regular Si-Si bond with added 2 F near the interface of SiO2 on relaxed Si0.5Ge0.5(001), z = 0.7 Å into Si₀.₅Ge₀.₅, with z = 0 at interface 2
functional: r2SCAN
remark: one site in one model; not checked against measurements
binding energy (positive if bound) relative to 2 separate atoms of interstitial F 8.8 Å into the Si0.5Ge0.5 (Fermi level at the VBM of Si0.5Ge0.5): 3.37 eV
binding energy (positive if bound) relative to 2 separate atoms of interstitial F 8.8 Å into the Si0.5Ge0.5 (Fermi level at mid-gap of Si0.5Ge0.5): 3.81 eV
binding energy (positive if bound) relative to 2 separate atoms of interstitial F 8.8 Å into the Si0.5Ge0.5 (Fermi level at the CBM of Si0.5Ge0.5): 3.21 eV